Computed values

formula  space group  system  theory  remark  result
monoclinic CdO₆Si₂Sn  C2/c  -  SevenNet-l3i5 (machine-learned potential)  without LO-TO splitting  highest zone-center phonon frequency 969 cm⁻¹
rhombohedral OPZr₂  R3̄m  at 7.5 GPa  LDA  -  mean Fermi velocity 5.418 10⁵ m/s
Pb3F5I  Cmc21  at 4.5 GPa  LDA  -  theoretical smallest direct gap 3.482 eV
tetragonal Co₃Cu₃NbOs  P4̄m2  -  SevenNet-l3i5 (machine-learned potential)  -  formation energy 0.2 eV per atom
orthorhombic Hf₂NbO₈Zr  Pmm2  +1.5% biaxial strain in the (001) plane, other dimensions held  PBE  -  mean distance to the nearest neighbour 2.074 Å; shortest distance from Nb to its first shell of neighbours 2.057 Å; longest distance from Nb to its first shell of neighbours 2.060 Å
Sn5C3Ge2  P3m1  -  optB88-vdW  -  density of states within about 0.2 eV of the Fermi level 0.245 states/eV per atom
tetragonal GaIn₃Se₄  I4̄2m  +1.5% uniaxial strain along [001]  TPSS  -  volume 27 Å³ per atom
monoclinic InN₆Sc₄Y  Cm  -  HSE06  -  theoretical band gap 1.5 eV
cubic F₆NaSb  Fm3̄m  +1.6% uniaxial strain along [110], other dimensions held  RPBE  doubtful  hole mass (harmonic mean over directions) 5.460 m_e
rhombohedral Ge₃Si₁₁  R3m  -  PBEsol  -  formation energy 0.0 eV per atom
Hf2TiS6  C2/m  -2% biaxial strain in the (001) plane  r2SCAN+D3(BJ)  -  volume 20 Å³ per atom
monoclinic GeSi₃  C2/m  at 4 GPa  PET-OMat-S (machine-learned potential)  -  volume 20 Å³ per atom
cubic C₄Ta₃V  Pm3̄m  on the lattice of Hf3VC4  SevenNet-0 (machine-learned potential)  -  shear modulus (Hill average) 91.99 GPa; Young's modulus (Hill average) 242.2 GPa; elastic constant C11 386.8 GPa; elastic constant C12 136.3 GPa; elastic constant C44 74.68 GPa; Poisson's ratio (Hill average) 0.316
monoclinic N₆Ti₅Zr  C2/m  -  PBE  -  density of states within about 0.4 eV of the Fermi level 0.426 states/eV per atom; shear modulus (Hill average) 174.2 GPa; Young's modulus (Hill average) 429.5 GPa
rhombohedral MgO₆Sn₂Zn  R3  +2% biaxial strain in the (0001) plane  PBEsol  -  theoretical band gap 1.7 eV
trigonal Cu₂GaInO₄  P3̄m1  -1.2% biaxial strain in the (0001) plane  MACE-MPA-0+D3(BJ) (machine-learned potential)  -  volume 12 Å³ per atom